DFT results

Task: estimate the r2SCAN meta-GGA result for orthorhombic N2Na3O6P in Imm2, #44.
Answer: mean electron mass 2.26 m_e

Task: estimate the PBE+D3(BJ) result for an isolated sheet of trigonal MoSeTe in P-3m1, #164 (thickness 1 layer) (remark: doubtful).
Answer: mean electron mass 0.61 m_e

Task: estimate the DFT (PBEsol) result for triclinic Al2Ga4N5P in P1, #1.
Answer: mean electron mass 0.18 m_e

Q: What does DFT (PBE) give for ScCdInO4 in R3m?
A: The mean electron mass is 0.25 m_e.

Task: estimate the GLLB-SC result for orthorhombic GeSe.
Answer: mean electron mass 0.25 m_e

Q: What does PBE+D3(BJ) give for trigonal Al2GaIn9Se12 in P31m, #157?
A: The mean electron mass is 0.10 m_e.

Q: What does r2SCAN+D3(BJ) give for trigonal BiITe in P3m1, #156?
A: The mean electron mass is 0.34 m_e.

Q: What does DFT (PBE) give for Al4AsP3 in P-43m?
A: The mean electron mass is 0.30 m_e.

Q: What does r2SCAN+D3(BJ) give for chloromagnesite (Cl2Mg)?
A: The mean electron mass is 0.38 m_e.

Task: estimate the DFT-LDA result for an isolated sheet of orthorhombic OSn in Pmn21, #31 (thickness 1 layer) (remark: doubtful).
Answer: mean electron mass 0.41 m_e

Task: estimate the SCAN result for monoclinic GeN4Sn2 in P21/m, #11.
Answer: mean electron mass 0.14 m_e

Task: estimate the r2SCAN meta-GGA result for Na2TaNbO6 in R3.
Answer: mean electron mass 0.75 m_e

Q: What does RPBE give for cubic ordered Sn0.0625Si0.4375Ge0.5 in F-43m, #216?
A: The mean electron mass is 0.29 m_e.

Q: What does PBE+SOC give for trigonal AlAsGa2P2 in P3m1, #156 (remark: doubtful)?
A: The mean electron mass is 0.37 m_e.

Q: What does LAK give for tetragonal AsBr3CaSr2 in P4/mmm, #123?
A: The mean electron mass is 0.44 m_e.

Q: What does r2SCAN meta-GGA give for Li6VBr7Cl in I4mm (remark: doubtful)?
A: The mean electron mass is 1.32 m_e.

Task: estimate the DFT (PBE) result for tetragonal ordered Mg0.2Cd0.8S0.8Te0.2 in I-4m2, #119.
Answer: mean electron mass 0.12 m_e

Task: estimate the DFT (PBEsol) result for monoclinic SSeTe4Zn6 in C2, #5.
Answer: mean electron mass 0.10 m_e

Task: estimate the r2SCAN meta-GGA result for monoclinic ordered In0.25Ga0.25Al0.5P0.75As0.25 in Cm, #8 (remark: doubtful).
Answer: mean electron mass 0.35 m_e

Q: What does PBEsol+D3 give for SnGe3Si4C8 in R3m?
A: The mean electron mass is 0.32 m_e.

Q: What does r2SCAN+D3(BJ) give for an isolated sheet of monoclinic ordered SnSe1.25S0.75 in Cm, #8 (3-layer slab) (remark: doubtful)?
A: The mean electron mass is 0.35 m_e.

Q: What does DFT (PBE) give for rhombohedral Li3NbSTe3 in R3m, #160?
A: The mean electron mass is 1.30 m_e.

Q: What does LDA (VWN) give for an isolated sheet of tungstenite (S2W) in P63/mmc, #194 (2-layer slab)?
A: The mean electron mass is 0.60 m_e.

Q: What does DFT-LDA give for triclinic Al5As2GaIn6P10 in P1, #1?
A: The mean electron mass is 0.10 m_e.